Computed values

Compound  Space group  System  Functional  Remark  Result
hafnon (HfSiO4)  -  interstitial Pt, at the lowest point of the migration energy curve  r2SCAN meta-GGA  not checked against measurements  relaxation volume (charge +2, Fermi level at the valence band top) 12.7 Å³; relaxation volume (charge +2, Fermi level at the conduction band bottom) 20.6 Å³
c-In2O3  -  substitutional N impurity at the O site paired with a substitutional Sn impurity at the In site, charge-state-specific ground-state geometry  HSE06 hybrid DFT  not checked against measurements  relaxation volume (charge 0) -0.3 Å³; slope of the formation energy with tensile biaxial strain in the (001) plane (charge 0, minimum over orientations) 1 meV/%; slope of the formation energy with tensile biaxial strain in the (001) plane (charge 0, maximum over orientations) 5 meV/%; slope of the formation energy with tensile strain under uniaxial stress along [110] (charge 0, minimum over orientations) -7 meV/%; slope of the formation energy with tensile strain under uniaxial stress along [110] (charge 0, maximum over orientations) 7 meV/%
rutile GeO2  P42/mnm  substitutional vanadium impurity at the Ge site, charge-state-specific ground-state geometry  r2SCAN meta-GGA  not checked against measurements  relaxation volume (charge 0) 1.5 Å³
ZnSe  -  substitutional P impurity at the Se site, charge-state-specific ground-state geometry  r2SCAN meta-GGA  not checked against measurements  relaxation volume (charge -1, Fermi level at the valence band top) -5.6 Å³; relaxation volume (charge -1, Fermi level at the conduction band bottom) -16.1 Å³; slope of the formation energy with tensile biaxial strain in the (001) plane (charge -1, Fermi level at the valence band top) 19 meV/%; slope of the formation energy with tensile strain under uniaxial stress along [110] (charge -1, Fermi level at the valence band top) 9 meV/%
wurtzite GaN  P63mc  Fe on Ga's site next to O on N's site, in its lowest form at each charge  DD-r²SCAN  not checked against measurements  relaxation volume (charge 0) 2.7 Å³; slope of the formation energy with tensile biaxial strain in the (001) plane (charge 0) -71 meV/%; slope of the formation energy with tensile strain under uniaxial stress along [100] (charge 0, minimum over orientations) -26 meV/%; slope of the formation energy with tensile strain under uniaxial stress along [100] (charge 0, maximum over orientations) -23 meV/%
monoclinic ZrO2  -  substitutional Nb impurity at the Zr site paired with interstitial H, charge-state-specific ground-state geometry  HSE06 hybrid DFT  not checked against measurements  relaxation volume (charge 0) -2.7 Å³; slope of the formation energy with tensile biaxial strain in the (001) plane (charge 0) -20 meV/%; slope of the formation energy with tensile strain under uniaxial stress along [100] (charge 0) 10 meV/%
Ge  -  substitutional In dopant paired with a substitutional S dopant, charge-state-specific ground-state geometry  DD-r²SCAN  -  relaxation volume (charge +1, Fermi level at the valence band top) 11.6 Å³; relaxation volume (charge +1, Fermi level at the conduction band bottom) 19.3 Å³; slope of the formation energy with tensile biaxial strain in the (001) plane (charge +1, Fermi level at the valence band top) -69 meV/%; slope of the formation energy with tensile strain under uniaxial stress along [110] (charge +1, Fermi level at the valence band top, minimum over orientations) -39 meV/%; slope of the formation energy with tensile strain under uniaxial stress along [110] (charge +1, Fermi level at the valence band top, maximum over orientations) -29 meV/%
4H-SiC  P63mc  substitutional F impurity at the C site paired with a Si-on-C antisite defect, charge-state-specific ground-state geometry  DD-r²SCAN  not checked against measurements  relaxation volume (charge +3, Fermi level at the valence band top) 20.5 Å³; relaxation volume (charge +3, Fermi level at the conduction band bottom) 21.9 Å³; slope of the formation energy with tensile biaxial strain in the (001) plane (charge +3, Fermi level at the valence band top) -613 meV/%; slope of the formation energy with tensile strain under uniaxial stress along [100] (charge +3, Fermi level at the valence band top, minimum over orientations) -299 meV/%; slope of the formation energy with tensile strain under uniaxial stress along [100] (charge +3, Fermi level at the valence band top, maximum over orientations) -174 meV/%
beta-Si3N4  -  interstitial Fe, charge-state-specific ground-state geometry  DD-r²SCAN  not checked against measurements  relaxation volume (charge +2, Fermi level at the valence band top) 2.2 Å³; relaxation volume (charge +2, Fermi level at the conduction band bottom) 6.7 Å³
Si  -  substitutional Sn dopant paired with a substitutional Te dopant, charge-state-specific ground-state geometry  HSE06 hybrid DFT  -  relaxation volume (charge 0) 21.2 Å³; slope of the formation energy with tensile biaxial strain in the (001) plane (charge 0) -163 meV/%; slope of the formation energy with tensile strain under uniaxial stress along [110] (charge 0, minimum over orientations) -102 meV/%; slope of the formation energy with tensile strain under uniaxial stress along [110] (charge 0, maximum over orientations) -51 meV/%
CaF2  Fm-3m  Y on Ca's site next to a vacancy of Ca, in its lowest form at each charge  HSEsol  not checked against measurements  relaxation volume (charge -1, Fermi level at the valence band top) 10.5 Å³; relaxation volume (charge -1, Fermi level at the conduction band bottom) -0.5 Å³; slope of the formation energy with tensile biaxial strain in the (001) plane (charge -1, Fermi level at the valence band top, minimum over orientations) -91 meV/%; slope of the formation energy with tensile biaxial strain in the (001) plane (charge -1, Fermi level at the valence band top, maximum over orientations) -84 meV/%; slope of the formation energy with tensile strain under uniaxial stress along [110] (charge -1, Fermi level at the valence band top, minimum over orientations) -28 meV/%; slope of the formation energy with tensile strain under uniaxial stress along [110] (charge -1, Fermi level at the valence band top, maximum over orientations) -21 meV/%
AlN  -  substitutional Mg impurity at the Al site paired with a substitutional Zn impurity at the Al site, charge-state-specific ground-state geometry  DD-r²SCAN  not checked against measurements  relaxation volume (charge 0) 9.2 Å³; slope of the formation energy with tensile biaxial strain in the (001) plane (charge 0) -232 meV/%; slope of the formation energy with tensile strain under uniaxial stress along [100] (charge 0, minimum over orientations) -118 meV/%; slope of the formation energy with tensile strain under uniaxial stress along [100] (charge 0, maximum over orientations) -65 meV/%
InP  -  substitutional O impurity at the P site paired with a substitutional Si impurity at the In site, charge-state-specific ground-state geometry  DD-r²SCAN  -  relaxation volume (charge 0) -33.4 Å³; slope of the formation energy with tensile biaxial strain in the (001) plane (charge 0, minimum over orientations) 62 meV/%; slope of the formation energy with tensile biaxial strain in the (001) plane (charge 0, maximum over orientations) 281 meV/%; slope of the formation energy with tensile strain under uniaxial stress along [110] (charge 0, minimum over orientations) -3 meV/%; slope of the formation energy with tensile strain under uniaxial stress along [110] (charge 0, maximum over orientations) 161 meV/%
α-Al2O3  R-3c  substitutional Zn impurity at the Al site paired with interstitial Cu, charge-state-specific ground-state geometry  DD-r²SCAN  not checked against measurements  relaxation volume (charge 0) 15.3 Å³; slope of the formation energy with tensile biaxial strain in the (001) plane (charge 0) -377 meV/%; slope of the formation energy with tensile strain under uniaxial stress along [100] (charge 0) -133 meV/%
cubic Y2O3  Ia-3  interstitial Ti, in the lowest form on its migration path  r2SCAN meta-GGA  depends on the cell's size; not checked against measurements  relaxation volume (charge +4, Fermi level at the valence band top) 21.7 Å³; relaxation volume (charge +4, Fermi level at the conduction band bottom) 39.1 Å³
β-Ga2O3  C2/m  N on O's site next to Zr on Ga's site, in its lowest form at each charge  HSE06 hybrid DFT  the pair may not be bound; not checked against measurements  relaxation volume (charge +2, Fermi level at the valence band top) 11.0 Å³; relaxation volume (charge +2, Fermi level at the conduction band bottom) 25.8 Å³; slope of the formation energy with tensile biaxial strain in the (001) plane (charge +2, Fermi level at the valence band top) -346 meV/%; slope of the formation energy with tensile strain under uniaxial stress along [100] (charge +2, Fermi level at the valence band top) -130 meV/%
Si2N2O  Cmc21  C on N's site next to C on N's site, in its lowest form at each charge  r2SCAN meta-GGA  not checked against measurements  relaxation volume (charge 0) 9.5 Å³
α-quartz SiO2  P3221  Ga on Si's site next to S on O's site, in its lowest form at each charge  HSE06 hybrid DFT  not checked against measurements  relaxation volume (charge -1, Fermi level at the valence band top) 31.3 Å³; relaxation volume (charge -1, Fermi level at the conduction band bottom) 14.5 Å³; slope of the formation energy with tensile biaxial strain in the (001) plane (charge -1, Fermi level at the valence band top) -127 meV/%; slope of the formation energy with tensile strain under uniaxial stress along [100] (charge -1, Fermi level at the valence band top, minimum over orientations) -89 meV/%; slope of the formation energy with tensile strain under uniaxial stress along [100] (charge -1, Fermi level at the valence band top, maximum over orientations) -34 meV/%
AlCo  Pm-3m  diffusion of interstitial P, highest-lying saddle configuration for diffusion in 3D, phosphorus neighboured by 2 Co and 3 Al, host aluminum dislodged from lattice sites  r2SCAN meta-GGA  run without spin, though r2SCAN would give the crystal moments; rough, from a coarse k-mesh  relaxation volume 24.0 Å³
wurtzite BeO  P63mc  F on O's site next to Li on Be's site, in its lowest form at each charge  HSEsol  the pair may not be bound; not checked against measurements  relaxation volume (charge -2, Fermi level at the valence band top) 14.1 Å³; relaxation volume (charge -2, Fermi level at the conduction band bottom) -1.8 Å³; slope of the formation energy with tensile biaxial strain in the (001) plane (charge -2, Fermi level at the valence band top) -375 meV/%; slope of the formation energy with tensile strain under uniaxial stress along [100] (charge -2, Fermi level at the valence band top, minimum over orientations) -160 meV/%; slope of the formation energy with tensile strain under uniaxial stress along [100] (charge -2, Fermi level at the valence band top, maximum over orientations) -102 meV/%
zinc-blende BAs  -  substitutional Cu impurity at the B site, charge-state-specific ground-state geometry  HSE06 hybrid DFT  not checked against measurements  relaxation volume (charge -1, Fermi level at the valence band top) 11.5 Å³; relaxation volume (charge -1, Fermi level at the conduction band bottom) 12.5 Å³; slope of the formation energy with tensile biaxial strain in the (001) plane (charge -1, Fermi level at the valence band top, minimum over orientations) -239 meV/%; slope of the formation energy with tensile biaxial strain in the (001) plane (charge -1, Fermi level at the valence band top, maximum over orientations) -118 meV/%; slope of the formation energy with tensile strain under uniaxial stress along [110] (charge -1, Fermi level at the valence band top, minimum over orientations) -117 meV/%; slope of the formation energy with tensile strain under uniaxial stress along [110] (charge -1, Fermi level at the valence band top, maximum over orientations) -58 meV/%
HfZrO4  Pc  Mg on Hf's site next to Ta on Hf's site, an ordered alloy, in its lowest form at each charge  HSE06 hybrid DFT  not checked against measurements  relaxation volume (charge 0) -2.1 Å³
Al3Ti  I4/mmm  diffusion of interstitial He, highest-energy transition state of (001) in-plane migration, He neighboring 3 Al  r2SCAN meta-GGA  rough, from a coarse k-mesh  relaxation volume 9.2 Å³
rhombohedral perovskite AlLaO3  -  interstitial Ga, at the lowest point of the migration energy curve  DFT (PBEsol)  rough, as the host's stress is far from linear; a rival form or path lies close; not checked against measurements  relaxation volume (charge +3, Fermi level at the valence band top) 21.2 Å³; relaxation volume (charge +3, Fermi level at the conduction band bottom) 17.7 Å³
BN  F-43m  interstitial S, in the lowest form on its migration path  HSE06 hybrid DFT  not checked against measurements  relaxation volume (charge 0) 19.5 Å³